formula; system; theory; remark; result
OH-terminated α-cristobalite SiO2(101) with 4.9 single Si-OH groups per nm²; "band of the Si-O stretch of OH bonded to Si (mixed with the motion of the slab's own bonds; bend of OH bonded to Si; the higher in wavenumber of 2 such; 2 modes per cell) at the reacting site after the step O-H* + SiMe3(NEt2) → O-SiMe2(NEt2)* + CH4, 1.6 nm² cell"; r²SCAN+rVV10; "such values missed their lab check in r2SCAN+rVV10; the product may have lower forms"; "intensity-weighted band center in the harmonic approximation 968 cm-1; harmonic wavenumber after deuteration (H → D) 952 cm-1"
clean (0001) surface of ruthenium; "band of the rock of CH3 bonded to In (the higher in wavenumber of 2 such; one mode per cell) at the reacting site after the step InMe3 → InMe2* + Me*, 1.0 nm² cell"; PBEsol; "such values missed their lab check in r2SCAN+rVV10; the product may have lower forms"; ν̃_harm 703 cm-1
(2×1) reconstruction of clean Si(001); gain peak (mostly the antisymmetric Ge-H stretch of GeH2 bonded to Ge) in the infrared difference spectrum (after less before, reacting groups only, field normal to the surface, 20 cm-1 line width) of the step Ge2H6(g) → Ge2H5* + H* (at the two atoms of one dimer (bare Ge and bare Ge)), 2.4 nm² cell; r²SCAN+rVV10; the product may have lower forms; ν̃_harm 2138 cm-1
amorphous InGaZnO4 surface model (OH coverage = 6.9 nm⁻²); band of the Zn-O stretch of OH bonded to two Zn (one mode per cell) at the reacting site after the step O-AlCl2* + H2O → O-AlCl(OH)* + HCl (earlier: AlCl3 monomer binds at O-H and loses Cl as HCl), 1.2 nm² cell; rev-vdW-DF2; "such values missed their lab check in r2SCAN+rVV10; one small patch, and a learned potential made the glass; the product may have lower forms; less sure, as it couples to atoms that were held"; ν̃_harm 376 cm-1
β-Si3N4(0001) with 6.0 NH2 and 6.0 NH per nm²; "band of the rock of CH3 bonded to N (the 2nd highest in wavenumber of 3 such; one mode per cell) at the reacting site after the step N-H* + Mo(NtBu)2(NMe2)2 → N-Mo(NtBu)2(NMe2)* + HNMe2, 1.5 nm² cell"; PBEsol; "such values missed their lab check in r2SCAN+rVV10; the product may have lower forms"; ν̃_harm 1089 cm-1
bare AlN(10-10); "band of the antisymmetric Al-N stretch of N bonded to three Al and Hf (the 3rd highest in wavenumber of 3 such; one mode per cell) at the reacting site after the step Hf(NMe2)4 → Hf(NMe2)3* + NMe2*, 0.9 nm² cell"; r²SCAN+rVV10; the product may have lower forms; "ν̃_harm 679 cm-1; harmonic wavenumber after deuteration (H → D) 679 cm-1"
hydroxylated monoclinic HfO2(-111), with 2.3 terminal OH and 2.3 bridging OH per nm²; "band of the Al-C stretch of CH3 bonded to Al and Hf (mixed with the Al-O stretch of OH bonded to Al and Hf; one mode per cell) at the reacting site after the step O-H* + AlMe3 → O-AlMe2* + CH4, 1.3 nm² cell"; r²SCAN+rVV10; "such values missed their lab check in r2SCAN+rVV10; the product may have lower forms"; ν̃_harm 531 cm-1
adsorbate-free GaN(10-10); band of the symmetric N-C stretch of CH3 bonded to N (4 modes per cell) at the reacting site after the step Hf(NMe2)4 → Hf(NMe2)3* + NMe2*, 1.0 nm² cell; rev-vdW-DF2; the product may have lower forms; intensity-weighted band center in the harmonic approximation 906 cm-1
clean (111) surface of aluminum; "band of the antisymmetric Ru-C stretch of CH bonded to two C and Ru (mixed with the skeletal bend at CH bonded to two C and Ru; 2 modes per cell) at the reacting site after the step RuCp2 → Ru(C5H5)* + C5H5*, 1.1 nm² cell"; rev-vdW-DF2; "such values missed their lab check in r2SCAN+rVV10; the product may have lower forms"; intensity-weighted band center in the harmonic approximation 325 cm-1
clean (110) surface of molybdenum; "band of the umbrella of CH3 bonded to N (mixed with the antisymmetric deformation of CH3 bonded to Mo and Si; 2 modes per cell) at the reacting site after the step SiMe3(NMe2) → SiMe3* + NMe2*, 1.1 nm² cell"; rev-vdW-DF2; "such values missed their lab check in r2SCAN+rVV10; the product may have lower forms"; intensity-weighted band center in the harmonic approximation 1397 cm-1